formula; symmetry; theory; lowest optical phonon at the zone centre (negative if imaginary) [cm⁻¹]
Au2SbAsS4; P1, #1; PBEsol; 29.48